Crystal	Space group	Functional	Result
TiHf2NbSi4	Pmmm	GGA-PBE	mean atomic volume 16.6 A^3/atom
ordered Ta₀.₅Nb₀.₅C	Cm	GGA-PBE	formation energy from the elements -0.22 eV/atom